Simulation summary

With GFN1-xTB (tight binding), we obtain for β-Sn (I4<sub>1</sub>/amd) (-2% biaxial strain in the (001) plane) a min. optical phonon freq. at Γ (imag. as negative) of -52.87 cm-1.
With PBE+D3(BJ), we obtain for Mo<sub>2</sub>S<sub>3</sub>Se (P3m1) (-3% uniaxial strain along [1-100]) a min. optical phonon freq. at Γ (imag. as negative) of 34.08 cm-1.
Calculations on Al<sub>4</sub>SbAs<sub>3</sub> (P-43m) with PET-OMat-S+D3(BJ) (machine-learned potential) yield a min. optical phonon freq. at Γ (imag. as negative) of 74.29 cm-1.
With SCC-DFTB+LJ (tight binding), we obtain for a sheet of C (-0.8% biaxial strain in its plane) a min. optical phonon freq. at Γ (imag. as negative) of 775.3 cm-1.